DFT results

Task: estimate the DFT (PBEsol) result for a (10-10) film of Mg2ZnO3 (about 10 Å thick ({211} on the underlying cubic axes), with Cu for the outermost Mg).
Answer: mean distance to the nearest neighbour 1.996 Å, height between the outermost atoms 9.282 Å and distance from a replaced site to the nearest atom of the rest of the film 1.881 Å

Task: estimate the DFT (PBEsol) result for a (110)-oriented surface of RuNiAl2 (P4/mmm) (4.2 Å slab).
Answer: mean distance to the nearest neighbour 2.468 Å, distance between the film's outermost nuclei 2.133 Å and shortest distance between two atoms 2.445 Å

Q: What does r2SCAN meta-GGA give for a (111)-oriented surface of face-centered cubic elemental rhodium (8.8 Å slab)?
A: The mean distance to the nearest neighbour is 2.661 Å, the distance between the film's outermost nuclei is 6.485 Å and the shortest distance between two atoms is 2.657 Å.

Task: estimate the DFT (PBE) result for a (111)-oriented surface of NaTl-type LiZn (7.1 Å slab).
Answer: mean distance to the nearest neighbour 2.576 Å, distance between the film's outermost nuclei 6.384 Å and shortest distance between two atoms 2.551 Å

Task: estimate the DFT (PBE) result for a (11-20)-oriented surface of 1H-CaAlSi (P-6m2) (10.5 Å slab).
Answer: mean distance to the nearest neighbour 2.696 Å, distance between the film's outermost nuclei 8.845 Å and shortest distance between two atoms 2.413 Å

Task: estimate the DFT (PBEsol) result for a (11-20)-oriented surface of K4PtNi (R-3m) (5.3 Å slab).
Answer: mean distance to the nearest neighbour 3.103 Å, distance between the film's outermost nuclei 2.946 Å and shortest distance between two atoms 3.087 Å

Q: What does DFT (PBEsol) give for a (001)-oriented slab of HfPdSi (thickness ≈ 11 Å, Ta substituted for the outermost Si)?
A: The mean distance to the nearest neighbour is 2.561 Å, the height between the outermost atoms is 10.15 Å and the distance from a replaced site to the nearest atom of the rest of the film is 2.584 Å.

Task: estimate the r2SCAN meta-GGA result for the (100) surface of GaAlAs2 (Pmn21) (8.0 Å film).
Answer: mean distance to the nearest neighbour 2.432 Å, distance between the film's outermost nuclei 6.505 Å and shortest distance between two atoms 2.418 Å

Task: estimate the DFT (PBEsol) result for a (100)-oriented surface of IrCu2Al3 (Cmmm) (6.3 Å slab).
Answer: mean distance to the nearest neighbour 2.540 Å, distance between the film's outermost nuclei 4.435 Å and shortest distance between two atoms 2.470 Å

Task: estimate the DFT-LDA result for the (110) surface of rutile HfO2 (P42/mnm) (10.1 Å film).
Answer: mean distance to the nearest neighbour 1.996 Å, distance between the film's outermost nuclei 9.330 Å and shortest distance between two atoms 1.945 Å

Task: estimate the r2SCAN meta-GGA result for the (101) surface of Th2Cu (I4/mcm) (6.7 Å film).
Answer: mean distance to the nearest neighbour 2.879 Å, distance between the film's outermost nuclei 5.003 Å and shortest distance between two atoms 2.776 Å

Task: estimate the DFT (PBE) result for a (001)-oriented surface of bcc molybdenum (6.3 Å slab).
Answer: mean distance to the nearest neighbour 2.611 Å, distance between the film's outermost nuclei 4.421 Å and shortest distance between two atoms 2.611 Å

Task: estimate the r2SCAN meta-GGA result for a (010)-oriented surface of TaW (P2/m) (20.4 Å slab).
Answer: mean distance to the nearest neighbour 2.731 Å, distance between the film's outermost nuclei 18.28 Å and shortest distance between two atoms 2.674 Å

Q: What does DFT (PBEsol) give for the (111) surface of Au3Zn (Pm-3m) (7.0 Å film)?
A: The mean distance to the nearest neighbour is 2.817 Å, the distance between the film's outermost nuclei is 4.706 Å and the shortest distance between two atoms is 2.803 Å.

Task: estimate the PBE+D3(BJ) result for a sheet of SnHgSe2 (Cm) (3 layers).
Answer: mean distance to the nearest neighbour 2.648 Å, height between the outermost atoms 12.56 Å and mean spacing of the layers 4.611 Å

Task: estimate the DFT (PBEsol) result for a (11-20)-oriented surface of CoZnOS (P3m1) (3.4 Å slab).
Answer: mean distance to the nearest neighbour 1.938 Å, distance between the film's outermost nuclei 2.835 Å and shortest distance between two atoms 1.820 Å

Q: What does DFT (PBE) give for a (100)-oriented surface of pyrite-type palladium diselenide (12.4 Å slab)?
A: The mean distance to the nearest neighbour is 2.480 Å, the distance between the film's outermost nuclei is 11.06 Å and the shortest distance between two atoms is 2.409 Å.

Task: estimate the DFT (PBE) result for the (110) surface of Li2LuIn (Fm-3m) (7.2 Å film).
Answer: mean distance to the nearest neighbour 2.860 Å, distance between the film's outermost nuclei 5.658 Å and shortest distance between two atoms 2.816 Å

Task: estimate the DFT (PBEsol) result for a (110)-oriented surface of FeCo3 (Pmmm) (4.0 Å slab).
Answer: mean distance to the nearest neighbour 2.373 Å, distance between the film's outermost nuclei 2.092 Å and shortest distance between two atoms 2.348 Å

Task: estimate the DFT (PBEsol) result for a (11-20)-oriented surface of Ti2VCN2 (P3m1) (8.9 Å slab).
Answer: mean distance to the nearest neighbour 1.992 Å, distance between the film's outermost nuclei 7.487 Å and shortest distance between two atoms 1.888 Å

Q: What does DFT (PBE) give for a (001)-oriented surface of C54 titanium disilicide (Fddd) (4.3 Å slab)?
A: The mean distance to the nearest neighbour is 2.477 Å, the distance between the film's outermost nuclei is 2.222 Å and the shortest distance between two atoms is 2.444 Å.

Task: estimate the DFT (PBEsol) result for a (11-20)-oriented surface of Cd2SeTe (P3m1) (11.1 Å slab).
Answer: mean distance to the nearest neighbour 2.645 Å, distance between the film's outermost nuclei 9.584 Å and shortest distance between two atoms 2.557 Å

Task: estimate the DFT (PBE) result for a (110) film of CoTi (about 8 Å thick, with Ga for the outermost Ti).
Answer: mean distance to the nearest neighbour 2.474 Å, height between the outermost atoms 6.222 Å and distance from a replaced site to the nearest atom of the rest of the film 2.576 Å

Task: estimate the DFT (PBEsol) result for a (100)-oriented slab of YPO4 (yttrium(III) phosphate) (thickness ≈ 10 Å, S substituted for the outermost O).
Answer: mean distance to the nearest neighbour 1.725 Å, height between the outermost atoms 10.47 Å and distance from a replaced site to the nearest atom of the rest of the film 1.978 Å

Task: estimate the DFT (PBE) result for the (110) surface of HgLi3 (Fm-3m) (6.9 Å film).
Answer: mean distance to the nearest neighbour 2.760 Å, distance between the film's outermost nuclei 4.671 Å and shortest distance between two atoms 2.713 Å

Task: estimate the DFT (PBE) result for a (11-20)-oriented surface of PtAuIn4 (R-3m) (7.0 Å slab).
Answer: mean distance to the nearest neighbour 2.790 Å, distance between the film's outermost nuclei 5.065 Å and shortest distance between two atoms 2.729 Å

Q: What does DFT (PBEsol) give for a (11-20)-oriented surface of SrIn2P2 (P63/mmc) (6.1 Å slab)?
A: The mean distance to the nearest neighbour is 2.600 Å, the distance between the film's outermost nuclei is 4.269 Å and the shortest distance between two atoms is 2.454 Å.

Q: What does DFT (PBEsol) give for a (100)-oriented surface of TaWSi4 (C2/m) (16.0 Å slab)?
A: The mean distance to the nearest neighbour is 2.589 Å, the distance between the film's outermost nuclei is 14.39 Å and the shortest distance between two atoms is 2.537 Å.

Task: estimate the DFT (PBE) result for a (110)-oriented surface of TiVGe2Si2 (F222) (4.2 Å slab).
Answer: mean distance to the nearest neighbour 2.529 Å, distance between the film's outermost nuclei 3.017 Å and shortest distance between two atoms 2.475 Å

Task: estimate the r2SCAN meta-GGA result for a (100)-oriented surface of PbFCl-type BaFCl (10.9 Å slab).
Answer: mean distance to the nearest neighbour 2.770 Å, distance between the film's outermost nuclei 8.860 Å and shortest distance between two atoms 2.513 Å

Task: estimate the DFT-LDA result for a (10-10)-oriented surface of wurtzite aluminium arsenide (3.4 Å slab).
Answer: mean distance to the nearest neighbour 2.381 Å, distance between the film's outermost nuclei 1.720 Å and shortest distance between two atoms 2.381 Å

Task: estimate the DFT (PBE) result for a (110)-oriented surface of zincblende indium monoarsenide (8.8 Å slab).
Answer: mean distance to the nearest neighbour 2.659 Å, distance between the film's outermost nuclei 7.117 Å and shortest distance between two atoms 2.646 Å